Calculated properties

Calculations on single rhodium atom on free-standing graphene with a divacancy whose 4 rim carbons each carry one H with RPBE on r²SCAN+rVV10 geometries (remark: not checked against measurements; a trap on the path costs more to leave; leaving the opening costs more) yield an energy barrier for passing through the monolayer from the landing site of 0.32 eV.
With r²SCAN+rVV10, we obtain for one Ni atom on free-standing monolayer 1H-MoTe2 with one Mo vacancy (remark: not checked against measurements; a trap on the path costs more to leave; assumes that the spin changes freely) an energy barrier for passing through the monolayer from the landing site of 0.05 eV.
Calculations on single Ru adatom on free-standing pristine graphene with HSE06+rVV10 on r²SCAN+rVV10 geometries (remark: not checked against measurements) yield an energy barrier for passing through the monolayer from the landing site of 8.49 eV.
Calculations on one Ga atom on an ideal, vacancy-free GaSe ML membrane (freestanding) with RPBE on r²SCAN+rVV10 geometries (remark: not checked against measurements) yield an energy barrier for passing through the monolayer from the landing site of 1.60 eV.